Calculated properties

We ran DD-PBE0 on HSE06 geometries on Ta$_{\mathrm{Al}}$ in 2H-aluminum nitride (charge 0, spin 1, about C3v symmetry, nucleus: Al with 4 N at 1.87 to 1.91 Å, 3.31 Å from the atom with the most spin, mean of 3 alike) (remark: the sign means little, as η is near 1) and found that its quadrupole coupling eQVzz/h of ²⁷Al is 2.70 MHz.